Calculated properties

| crystal | symmetry | system | theory | result |
|---|---|---|---|---|
| Bi7RhSi8O28 | No. 1 | - | r2SCAN | compression modulus 94 GPa |
| In7AlP8 | No. 216 | S interstitial defect (S_i) | r²SCAN+rVV10 | Eb of one added S atom -0.65 eV; partial atomic volume of a single added S atom 21.5 Å³; change in total magnetic moment of the cell on adding one S atom 0.00 Bohr magnetons |
| niobium subcarbide | No. 164 | (0001) surface plane, slab: large | RPBE | RPBE adsorption energy of OH -1.69 eV |
| UNiSi | No. 62 | - | r2SCAN | atomic volume 16 Å³ per atom |